TlYCl2F2 [P4/mmm] by r²SCAN → volume 27 A^3/atom
Al2 Cu9 Li5 Si4 [#156] by r²SCAN → volume 13 A^3/atom